DFT results

compound & space group & theory & remark & net magnetic moment [μB/atom] \\
\hline
ZnGdSi & I4$_1$md, no. 109 & r²SCAN & - & 0.00 \\
MoCrI$_2$Cl$_4$ & Fdd2, no. 43 & r²SCAN+U+rVV10 & - & 0.75 \\
Ga$_7$Y$_{12}$ & Im-3, no. 204 & r²SCAN & - & 0.00 \\
Sn$_3$Zn$_3$Sr$_2$Ba & P-6m2, no. 187 & r²SCAN & - & 0.00 \\
Na2InAlSe4 & I-4 & r²SCAN+rVV10 & - & 0.00 \\
BeTaB & Pnma, no. 62 & GGA-PBE & - & 0.00 \\
orthorhombic calcium titanate & - & r²SCAN+U & - & 0.00 \\
Ti$_2$CuRb$_2$F$_{12}$ & C2/m, no. 12 & r²SCAN+U & the magnetic order is undecided & 0.06 \\
YAsTe & Pnma, no. 62 & GGA-PBE & - & 0.00 \\
ZnBa$_2$Br$_4$F$_2$ & P-4m2, no. 115 & r²SCAN & - & 0.00 \\
Co4NiCu & P-6 & r²SCAN & - & 1.35 \\
CrO2Cl2 & P21 & GGA-PBE & - & 0.00 \\
CsKTl2Cl4 & I4/mmm & r²SCAN & - & 0.00 \\
Ruddlesden-Popper Cr$_2$Sr$_3$O$_7$ & I4/mmm, no. 139 & r²SCAN+U+rVV10 & - & 0.00 \\
BaPb(BO3)2 & R-3 & r²SCAN+rVV10 & - & 0.00 \\
Na3Pt4Ge4 & I-43m & r²SCAN & - & 0.00 \\
InLu$_3$O$_6$ & R3, no. 146 & r²SCAN+U & - & 0.00 \\
ZrAl$_3$ZnN$_5$ & R3m, no. 160 & r²SCAN & - & 0.00 \\
MnBe12 & I4/mmm & r²SCAN+rVV10 & - & 0.16 \\
UO3 & P-1 & r²SCAN+rVV10 & - & 0.00 \\
Ti$_5$B$_4$S$_3$ & P-6m2, no. 187 & GGA-PBE & - & 0.00 \\
Al$_5$Ba$_2$ & Cmcm, no. 63 & r²SCAN & - & 0.03 \\
KCuSe & R-3c & r²SCAN+rVV10 & - & 0.00 \\
TlCuCdTe2 & I-4m2 & r²SCAN+rVV10 & - & 0.00 \\